DFT results

Crystal	Case	Method	Remark	Result
initially bare Au(100), after adsorbing 23.8 H per nm²	reaction H(g) → H(surface), 1.34 nm² cell	RPBE//r2SCAN+rVV10	r2SCAN+rVV10 missed its lab check; a rebuilt layer, which a real surface needn't reach	mean reaction energy (from zero up to this coverage) -1.89 eV
initially bare α-Al2O3(1-102), after replacing 6.6 O per nm² by 2 F each	reaction O(surface) + F2(g) → 2 F(surface) + 1/2 O2(g), 1.22 nm² cell	r2SCAN+rVV10	not checked against measurements; a rebuilt layer, which a real surface needn't reach	mean reaction energy (from zero up to this coverage) -5.39 eV
Si(111):H with one H on every top-layer Si atom, plus 3.5 adsorbed H per nm²	reaction 1/2 H2(g) → H(surface), surface unit cell of 1.15 nm²	r2SCAN+rVV10	this method missed its lab check on metals; a rebuilt layer, which a real surface needn't reach	mean reaction energy (from zero up to this coverage) 0.18 eV; mean reaction energy (from 1.7 per nm² up to this coverage) 0.06 eV
initially bare ZrN(100), after adsorbing 9.5 H per nm²	reaction H(g) → H(surface), 0.84 nm² cell	r2SCAN+rVV10	not checked against measurements	mean reaction energy (from zero up to this coverage) -2.49 eV
initially bare GaN(10-10), after adsorbing 8.1 Cl per nm²	reaction Cl(g) → Cl(surface), 0.99 nm² cell	r2SCAN+rVV10	not checked against measurements; a rebuilt layer, which a real surface needn't reach	mean reaction energy (from zero up to this coverage) -2.99 eV
initially clean Ge(100)-p(2×2) with buckled dimers after adsorption of 4.7 I atoms per nm²	reaction I(g) → I(surface), surface unit cell of 1.28 nm²	RPBE//r2SCAN+rVV10	r2SCAN+rVV10 missed its lab check on metals	mean reaction energy (from zero up to this coverage) -2.07 eV
initially bare α-quartz SiO2(0001), closed by siloxane bridges, after adsorbing 2.8 HCl per nm²	reaction HCl(g) → HCl(surface, split or whole), 1.44 nm² cell	HSE06//r2SCAN+rVV10	not checked against measurements; a rebuilt layer, which a real surface needn't reach	mean reaction energy (from zero up to this coverage) -0.61 eV; mean reaction energy (from 1.4 per nm² up to this coverage) -0.51 eV
Mo(100) + 1.3 H/nm² (adsorbed on the bare surface)	reaction H(g) → H(surface), surface unit cell of 0.79 nm²	rev-vdW-DF2//r2SCAN+rVV10	r2SCAN+rVV10 missed its lab check; r2SCAN+rVV10's magnetism here may be an artefact	mean reaction energy (from zero up to this coverage) -3.15 eV
initially unpassivated 4H-SiC(11-20) with 7.5 nm⁻² adsorbed H	reaction 1/2 H2(g) → H(surface), surface unit cell of 1.07 nm²	HSE06//r2SCAN+rVV10	r2SCAN+rVV10 missed its lab check on metals	mean reaction energy (from zero up to this coverage) -1.29 eV; mean reaction energy (from 3.7 per nm² up to this coverage) -1.30 eV
originally bare a-InGaZnO4 slab with 7.7 S atoms/nm² substituted on O sites	reaction O(surface) + 1/2 S2(g) → S(surface) + 1/2 O2(g), surface unit cell of 1.16 nm²	rev-vdW-DF2//r2SCAN+rVV10	not checked against measurements; a rebuilt layer, which a real surface needn't reach; one patch of a glass that a learned potential made; the slab may be too thin	mean reaction energy (from zero up to this coverage) 0.66 eV
initially bare GaAs(110), after adsorbing 11.8 F per nm²	reaction 1/2 F2(g) → F(surface), 1.35 nm² cell	r2SCAN+rVV10	this method missed its lab check on metals; a rebuilt layer, which a real surface needn't reach	mean reaction energy (from zero up to this coverage) -3.53 eV; mean reaction energy (from 8.9 per nm² up to this coverage) -3.48 eV
Br/InP(110) with 2.7 Br atoms nm⁻² adsorbed on the originally clean surface	reaction 1/2 Br2(g) → Br(surface), surface unit cell of 1.47 nm²	HSE06//r2SCAN+rVV10	r2SCAN+rVV10 missed its lab check on metals; a rebuilt layer, which a real surface needn't reach	mean reaction energy (from zero up to this coverage) -1.56 eV; mean reaction energy (from 1.4 per nm² up to this coverage) -1.88 eV
pristine rutile SnO2(110) after substitution of 2 F for each of 4.7 O/nm²	reaction O(surface) + 2 HF(g) → 2 F(surface) + H2O(g), surface unit cell of 1.29 nm²	RPA@PBEsol//r2SCAN+rVV10	not checked against measurements; sensitive to the slab's thickness	mean reaction energy (from zero up to this coverage) -1.50 eV
initially bare Nb(110), after adsorbing 19.6 O per nm²	reaction O(g) → O(surface), 0.92 nm² cell	r2SCAN+rVV10	this method missed its lab check; a rebuilt layer, which a real surface needn't reach	mean reaction energy (from zero up to this coverage) -7.67 eV
Rh(111) + 1.3 Cl/nm² (adsorbed on the bare surface)	reaction HCl(g) → Cl(surface) + 1/2 H2(g), surface unit cell of 0.75 nm²	RPBE//r2SCAN+rVV10	r2SCAN+rVV10 missed its lab check; its electronic state is in doubt; r2SCAN+rVV10's magnetism here may be an artefact	mean reaction energy (from zero up to this coverage) -0.73 eV
initially bare tetragonal SrTiO3(001), TiO2-ended, after adsorbing 7.4 HCl per nm²	reaction HCl(g) → HCl(surface, split or whole), 1.21 nm² cell	rev-vdW-DF2//r2SCAN+rVV10	not checked against measurements; a rebuilt layer, which a real surface needn't reach	mean reaction energy (from zero up to this coverage) -1.36 eV; mean reaction energy (from 5.0 per nm² up to this coverage) -1.00 eV
a-Si2N2O surface with 1.7 NH2, 3.4 OH and 3.4 NH per nm², after 6.8 HCl per nm² have adsorbed	reaction HCl(g) → HCl(surface, split or whole), surface unit cell of 1.18 nm²	HSE06//r2SCAN+rVV10	not checked against measurements; a rebuilt layer, which a real surface needn't reach; its edge-sharing tetrahedra may be unusually reactive; one patch of a glass that a learned potential made; the starting surface has a lower form	mean reaction energy (from zero up to this coverage) -0.89 eV; mean reaction energy (from 5.1 per nm² up to this coverage) -0.52 eV
Cl/RuAl(110) with 16.0 Cl atoms nm⁻² adsorbed on the originally clean surface	reaction 1/2 Cl2(g) → Cl(surface), surface unit cell of 1.00 nm²	RPBE//r2SCAN+rVV10	r2SCAN+rVV10 missed its lab check; a rebuilt layer, which a real surface needn't reach; r2SCAN+rVV10's magnetism here may be an artefact	mean reaction energy (from 12.0 per nm² up to this coverage) -1.29 eV
initially bare cubic TaN(100), after replacing 5.2 N per nm² by 3 F each	reaction N(surface) + 3/2 F2(g) → 3 F(surface) + 1/2 N2(g), 0.77 nm² cell	r2SCAN+rVV10	not checked against measurements; a rebuilt layer, which a real surface needn't reach; r2SCAN+rVV10's magnetism here may be an artefact; the slab may be too thin; the starting surface has a lower form	mean reaction energy (from zero up to this coverage) -11.51 eV
Ru(10-10) + 4.4 Br/nm² (adsorbed on the bare surface)	reaction HBr(g) → Br(surface) + 1/2 H2(g), surface unit cell of 0.92 nm²	RPBE//r2SCAN+rVV10	r2SCAN+rVV10 missed its lab check; r2SCAN+rVV10's magnetism here may be an artefact	mean reaction energy (from zero up to this coverage) -1.59 eV
initially bare rutile GeO2(110) surface at HBr coverage of 1.9 nm⁻²	reaction HBr(g) → HBr(surface, split or whole), surface unit cell of 1.07 nm²	HSE06//r2SCAN+rVV10	not checked against measurements; sensitive to the slab's thickness	mean reaction energy (from zero up to this coverage) -1.56 eV; mean reaction energy (from 0.9 per nm² up to this coverage) -1.56 eV
initially bare α-MoO3(010), after replacing 5.4 O per nm² by S	reaction O(surface) + H2S(g) → S(surface) + H2O(g), surface unit cell of 1.29 nm²	r2SCAN+rVV10	not checked against measurements; the slab may be too thin	mean reaction energy (from zero up to this coverage) -0.12 eV; mean reaction energy (from 3.1 per nm² up to this coverage) -0.11 eV